Simulation summary

DFT (PBEsol) gives BaSrBiSb5 (P4/mmm) (remark: doubtful: the cell and its end members may not have kept one structure) a ΔH<sub>mix</sub> relative to BaSrBi<sub>6</sub> (P4/mmm) and BaSrSb<sub>6</sub> (P4/mmm) of 0.345 meV atom⁻¹.